Rb6PtGe2O2S6 (P-1); the Bethe-Salpeter equation (on r²SCAN's bands); BSE binding energy of the lowest singlet exciton: 1.663 eV; splitting between the lowest singlet and the lowest bright exciton: 1566 meV; splitting between the lowest singlet and the first non-dark singlet: 1276 meV; E(S1) − E(T1): 409.9 meV
Ba3Al8SnTe16 (C2, No. 5); DFT-r2SCAN; cell volume per atom: 35 Å³ per atom
Tl3NbS4 (I-43m, No. 217); r²SCAN+rVV10; cell volume per atom: 28 Å³ per atom
BaLaAlTiO6 (F-43m, No. 216); DFT-r2SCAN; cell volume per atom: 12 Å³ per atom